Calculated properties

| Compound | Symmetry | Functional | Remark | Ta2TiVB4–Ta2TiNbB4 mixing energy (P2/m endmembers as reference) [meV per atom] |
|---|---|---|---|---|
| Ta4Ti2NbVB8 | C2/m | WC | doubtful: it includes the strain energy of another functional's geometry | 5.094 |